Relaxed structures from a DFT study of Zr(NEtMe)4 adsorbed on bare GaAs(110)

They can include metastable forms and reference structures, such as a clean host or a free molecule. Learned potentials proposed many of the starting structures, and made any amorphous part.

A slab (As40C12Ga40H32N4Zr), relaxed in r2SCAN+rVV10 with the first 32 atoms held:
129
Lattice="13.8337 0 0 -4.6112 13.0425 0 0 0 32" pbc="T T F"
As 2.446 0.716 5
As 9.363 0.716 5
As 4.752 3.977 5
As 11.668 3.977 5
As 0.14 7.237 5
As 7.057 7.237 5
As 2.446 10.498 5
As 9.363 10.498 5
Ga 2.629 3.032 5.671
Ga 9.546 3.032 5.671
Ga -1.982 6.292 5.671
Ga 4.935 6.292 5.671
Ga 0.324 9.553 5.671
Ga 7.24 9.553 5.671
Ga -4.287 12.814 5.671
Ga 2.629 12.814 5.671
Ga 3.428 0.021 7.158
Ga 10.345 0.021 7.158
As 5.744 0.83 7.238
As 12.66 0.83 7.238
Ga 5.734 3.282 7.158
Ga 12.651 3.282 7.158
As 1.132 4.09 7.238
As 8.049 4.09 7.238
Ga 1.123 6.543 7.158
Ga 8.039 6.543 7.158
As 3.438 7.351 7.238
As 10.355 7.351 7.238
Ga 3.428 9.803 7.158
Ga 10.345 9.803 7.158
As -1.173 10.612 7.238
As 5.744 10.612 7.238
As 2.358 0.796 9.245
As 9.188 0.828 9.197
Ga 2.35 3.252 9.198
As 11.492 4.079 9.191
Ga 4.631 6.492 9.209
Ga 11.506 6.533 9.241
As -0.009 7.345 9.218
As 6.95 7.303 9.239
Ga -0.022 9.801 9.244
Ga 6.938 9.759 9.212
As 2.289 10.626 9.195
As 9.257 10.574 9.235
Ga -4.576 13.033 9.208
Ga 6.861 0.04 9.314
Ga 9.169 3.285 9.287
As 4.674 4.036 9.253
As 12.643 0.839 11.142
As 1.089 4.114 11.1
As 3.416 7.381 11.134
Ga 10.361 -0.001 11.161
Ga 12.638 3.286 11.19
Ga 3.418 9.823 11.2
As 5.734 10.606 11.161
Ga 8.029 6.496 11.328
Ga 1.12 6.553 11.256
As 10.347 7.338 11.265
Ga 10.354 9.794 11.32
As -1.167 10.628 11.269
Ga 3.458 0.05 11.351
As 5.8 0.797 11.432
Ga 5.744 3.264 11.374
As 8.098 4.047 11.37
Ga 2.475 3.059 12.714
Ga 4.852 6.359 12.742
Ga -4.379 12.82 12.742
Ga -1.926 6.279 12.777
Ga 0.369 9.534 12.782
Ga 7.195 9.578 12.761
Ga 9.585 3.132 13.17
As 9.476 0.672 13.291
Ga 2.585 12.82 13.275
As 2.306 0.767 13.436
As 11.856 3.955 13.379
As 4.533 4.069 13.408
As 0.183 7.226 13.444
As 6.979 7.277 13.447
As 2.538 10.373 13.388
As 9.309 10.518 13.454
H 7.234 4.627 14.171
H 6.931 2.908 14.273
H 5.236 1.634 14.586
C 7.388 3.75 14.807
H 0.035 13.036 14.859
N 8.811 3.493 15.047
H 9.667 5.426 15.116
C 5.314 0.77 15.248
N 6.696 0.269 15.302
H 11.851 0.115 15.507
H 1.485 11.316 15.624
H 11.343 1.781 15.665
H 6.836 3.928 15.735
H 5.194 10.874 15.673
C 9.386 4.625 15.813
Zr 8.514 1.454 15.903
H 11.422 3.925 16.111
H 3.129 11.659 16.076
C 2.113 12.068 16.116
C 11.394 0.831 16.206
H 4.935 1.066 16.229
H 6.88 11.049 16.171
H 8.588 5.034 16.442
C 5.855 10.977 16.538
N 10.078 0.403 16.637
C 10.563 4.255 16.694
H 12.068 0.974 17.062
H 5.969 2.64 17.053
H 5.782 10.066 17.135
H 10.873 5.131 17.267
H 10.288 3.472 17.405
C 5.472 12.196 17.378
C 1.656 12.194 17.565
H 0.603 12.467 17.635
N 7.861 2.099 17.762
H 4.479 12.047 17.814
C 6.525 2.641 17.994
H 7.036 4.755 17.957
H 1.771 11.22 18.046
H 2.242 12.925 18.121
H 6.167 12.283 18.228
C 6.483 4.05 18.581
H 5.449 4.393 18.645
H 5.974 1.965 18.669
H 9.521 1.429 18.851
C 8.588 1.964 19.014
H 8.833 2.937 19.458
H 6.906 4.084 19.585
H 7.991 1.413 19.758

A slab (As40C12Ga40H32N4Zr), relaxed in r2SCAN+rVV10 with the first 32 atoms held:
129
Lattice="13.8337 0 0 -4.6112 13.0425 0 0 0 32" pbc="T T F"
As 2.446 0.716 5
As 9.363 0.716 5
As 4.752 3.977 5
As 11.668 3.977 5
As 0.14 7.237 5
As 7.057 7.237 5
As 2.446 10.498 5
As 9.363 10.498 5
Ga 2.629 3.032 5.671
Ga 9.546 3.032 5.671
Ga -1.982 6.292 5.671
Ga 4.935 6.292 5.671
Ga 0.324 9.553 5.671
Ga 7.24 9.553 5.671
Ga -4.287 12.814 5.671
Ga 2.629 12.814 5.671
Ga 3.428 0.021 7.158
Ga 10.345 0.021 7.158
As 5.744 0.83 7.238
As 12.66 0.83 7.238
Ga 5.734 3.282 7.158
Ga 12.651 3.282 7.158
As 1.132 4.09 7.238
As 8.049 4.09 7.238
Ga 1.123 6.543 7.158
Ga 8.039 6.543 7.158
As 3.438 7.351 7.238
As 10.355 7.351 7.238
Ga 3.428 9.803 7.158
Ga 10.345 9.803 7.158
As -1.173 10.612 7.238
As 5.744 10.612 7.238
As 2.358 0.798 9.242
As 9.193 0.825 9.198
Ga 2.348 3.254 9.199
As 11.492 4.077 9.192
Ga 4.628 6.497 9.211
Ga 11.506 6.531 9.24
As -0.008 7.344 9.217
As 6.948 7.305 9.239
Ga -0.017 9.801 9.241
Ga 6.931 9.76 9.215
As 2.295 10.623 9.203
As 9.253 10.575 9.232
Ga -4.575 13.034 9.206
Ga 6.865 0.038 9.309
Ga 9.169 3.283 9.288
As 4.671 4.041 9.25
As 12.649 0.837 11.142
As 1.087 4.114 11.103
As 3.413 7.384 11.139
Ga 12.637 3.285 11.192
Ga 3.41 9.826 11.226
As 5.732 10.602 11.172
Ga 5.758 13.039 11.163
Ga 3.461 0.05 11.345
Ga 8.027 6.497 11.325
Ga 1.118 6.554 11.258
As 10.346 7.338 11.261
Ga 10.358 9.793 11.308
As -1.167 10.629 11.26
As 5.799 0.803 11.417
Ga 5.742 3.27 11.367
As 8.1 4.05 11.37
Ga 2.473 3.053 12.712
Ga 4.847 6.353 12.743
Ga -4.37 12.814 12.738
Ga -1.929 6.282 12.778
Ga 0.357 9.541 12.785
Ga 7.2 9.568 12.765
Ga 9.593 3.129 13.168
As 9.473 0.681 13.278
Ga 2.584 12.835 13.253
As 2.314 0.76 13.435
As 11.859 3.959 13.385
As 4.53 4.063 13.407
As 0.179 7.231 13.445
As 6.976 7.265 13.448
As 2.513 10.39 13.41
As 9.32 10.509 13.444
H 7.021 2.84 14.07
H 7.178 4.579 14.26
H 5.241 1.587 14.484
C 7.364 3.621 14.755
H 0.095 13.002 14.856
N 8.794 3.451 15.057
H 9.469 5.452 15.089
N 6.73 0.323 15.243
C 5.326 0.788 15.226
H 5.268 10.868 15.185
H 11.862 0.374 15.453
H 6.978 11.198 15.499
H 6.724 3.601 15.646
H 11.111 1.902 15.829
C 9.277 4.64 15.803
H 1.461 11.459 15.938
Zr 8.551 1.422 15.951
H 11.369 4.114 16.05
C 6.032 10.917 15.966
H 3.196 11.689 15.971
C 2.244 12.198 16.138
C 11.3 0.899 16.239
H 3.705 1.534 16.387
H 8.459 4.992 16.443
H 6.155 9.919 16.392
C 4.755 1.28 16.543
N 10.061 0.228 16.573
C 10.504 4.386 16.654
H 5.27 2.173 16.895
H 11.942 1.032 17.12
C 5.632 11.914 17.054
H 10.758 5.295 17.204
H 2.169 12.493 17.192
H 4.802 0.523 17.328
H 10.318 3.594 17.385
H 6.832 3.767 17.451
H 4.704 11.577 17.525
N 7.924 2.021 17.845
H 6.396 11.916 17.846
C 7.158 3.175 18.308
H 8.627 0.202 18.666
H 6.239 2.821 18.802
H 8.831 4.458 18.842
C 8.24 1.167 18.987
C 7.897 4.098 19.274
H 7.271 4.963 19.502
H 7.339 0.987 19.592
H 8.995 1.612 19.646
H 8.127 3.602 20.217

A slab (As40C12Ga40H32N4Zr), relaxed in r2SCAN+rVV10 with the first 32 atoms held:
129
Lattice="13.8337 0 0 -4.6112 13.0425 0 0 0 32" pbc="T T F"
As 2.446 0.716 5
As 9.363 0.716 5
As 4.752 3.977 5
As 11.668 3.977 5
As 0.14 7.237 5
As 7.057 7.237 5
As 2.446 10.498 5
As 9.363 10.498 5
Ga 2.629 3.032 5.671
Ga 9.546 3.032 5.671
Ga -1.982 6.292 5.671
Ga 4.935 6.292 5.671
Ga 0.324 9.553 5.671
Ga 7.24 9.553 5.671
Ga -4.287 12.814 5.671
Ga 2.629 12.814 5.671
Ga 3.428 0.021 7.158
Ga 10.345 0.021 7.158
As 5.744 0.83 7.238
As 12.66 0.83 7.238
Ga 5.734 3.282 7.158
Ga 12.651 3.282 7.158
As 1.132 4.09 7.238
As 8.049 4.09 7.238
Ga 1.123 6.543 7.158
Ga 8.039 6.543 7.158
As 3.438 7.351 7.238
As 10.355 7.351 7.238
Ga 3.428 9.803 7.158
Ga 10.345 9.803 7.158
As -1.173 10.612 7.238
As 5.744 10.612 7.238
As 2.299 0.811 9.216
As 9.253 0.788 9.237
Ga 9.227 3.243 9.217
Ga 2.299 3.269 9.231
As 11.551 4.048 9.229
As 4.617 4.08 9.223
Ga -2.292 6.506 9.215
Ga 4.602 6.541 9.241
As 0.025 7.325 9.227
As 6.916 7.36 9.204
Ga 0.022 9.784 9.22
As 2.345 10.582 9.242
As 9.221 10.582 9.226
Ga 2.317 13.037 9.218
Ga 9.204 13.036 9.238
Ga 6.88 9.817 9.302
As 5.712 0.846 11.173
As 1.127 4.099 11.227
As 8.029 4.129 11.158
Ga 8.021 6.575 11.242
As 10.355 7.323 11.187
Ga 10.366 9.757 11.245
As -1.174 10.611 11.19
Ga 3.419 0.018 11.258
As 12.659 0.803 11.257
Ga 5.732 3.293 11.278
Ga 12.656 3.256 11.3
Ga 1.137 6.554 11.298
As 3.447 7.369 11.253
Ga 3.462 9.83 11.331
Ga 5.714 13.034 11.329
As 5.79 10.586 11.386
Ga 9.507 3.103 12.73
Ga 2.65 3.05 12.768
Ga -1.986 6.288 12.764
Ga 4.979 6.291 12.785
Ga 0.299 9.572 12.778
Ga -4.228 12.802 12.794
Ga 2.561 12.845 12.755
Ga 7.129 9.645 13.281
As 2.49 0.733 13.437
As 9.252 0.815 13.407
As 4.767 3.976 13.449
As 11.647 3.972 13.439
As 7.117 7.181 13.4
As 0.128 7.254 13.447
As 9.436 10.466 13.366
As 2.398 10.543 13.464
H 7.309 12.684 14.169
H 10.674 7.986 14.829
H 9.885 6.415 14.879
H 4.722 9.187 14.928
H 5.242 11.649 14.955
N 6.646 10.075 15.221
C 7.176 12.531 15.242
H -1.851 11.151 15.337
C 10.266 7.232 15.516
C 6.161 11.443 15.517
C 5.564 9.154 15.631
H 11.447 0.436 15.662
H 5.925 8.126 15.682
H -2.329 9.516 15.748
H 8.16 12.315 15.673
H -1.63 6.313 15.84
H -3.083 13.015 16.142
H 8.041 6.019 16.191
N 9.141 7.813 16.234
C -2.203 10.517 16.169
C 11.371 6.706 16.427
Zr 8.684 9.794 16.398
H 5.172 9.444 16.609
N -3.5 11.001 16.631
H 5.889 11.469 16.581
C 8.357 6.791 16.905
H -0.224 9.998 16.853
C -3.451 12.408 16.982
H 11.01 5.898 17.064
H -2.083 7.505 17.067
H 7.454 7.217 17.345
C -1.134 10.452 17.255
H -4.436 12.783 17.264
H -0.869 11.443 17.626
H 8.91 6.307 17.718
H -2.788 12.594 17.836
H 6.316 8.547 18.141
H -1.479 9.848 18.098
N 7.801 10.047 18.248
H 7.361 12.791 18.38
C 6.666 9.333 18.806
H 9.316 11.307 18.946
H 5.809 9.991 18.997
C 8.3 11.024 19.219
C 7.435 12.276 19.341
H 6.422 12.042 19.672
H 6.937 8.863 19.762
H 7.867 12.97 20.065
H 8.37 10.537 20.202

The free adsorbate (C12H32N4Zr), relaxed in r2SCAN+rVV10:
49
C12H32N4Zr
Zr 0.096 0.082 -0.311
C 2.065 -3.475 -0.101
C 1.763 -2.134 0.562
N 1.844 -0.985 -0.325
C 3.165 -0.728 -0.847
H 1.433 -3.622 -0.979
H 3.106 -3.528 -0.423
H 1.891 -4.297 0.595
H 2.437 -2 1.426
H 0.744 -2.172 0.986
H 3.163 0.207 -1.409
H 3.909 -0.641 -0.039
H 3.515 -1.518 -1.525
C -1.824 2.305 2.608
C -1.468 0.857 2.271
N -0.167 0.693 1.648
C 0.934 0.922 2.561
H -1.816 2.918 1.705
H -1.116 2.737 3.317
H -2.818 2.364 3.057
H -1.522 0.25 3.191
H -2.232 0.454 1.597
H 1.019 1.97 2.883
H 1.882 0.658 2.085
H 0.834 0.309 3.471
C 1.528 3.215 -0.07
C 0.92 3.003 -1.443
N 0.364 1.677 -1.606
C -0.151 1.484 -2.949
H 2.314 2.48 0.125
H 0.772 3.112 0.711
H 1.972 4.208 0.007
H 0.145 3.768 -1.625
H 1.69 3.173 -2.214
H -0.566 0.477 -3.069
H 0.637 1.607 -3.706
H -0.951 2.201 -3.193
C -2.678 -3.083 0
C -1.764 -2.451 -1.048
N -1.548 -1.031 -0.867
C -2.716 -0.217 -1.137
H -2.766 -4.159 -0.164
H -3.683 -2.661 -0.035
H -2.276 -2.917 1.002
H -2.18 -2.643 -2.051
H -0.791 -2.951 -1.018
H -3.546 -0.398 -0.44
H -3.098 -0.373 -2.158
H -2.466 0.851 -1.053
